Calculated properties

We ran HSE06 on Ge<sub>7</sub>O<sub>16</sub>Si (Cmmm) and found that its calculated band gap with spin-orbit coupling is 4.14 eV, its density is 6.04 g/cm³ and its energy above competing phases is 35 meV/atom.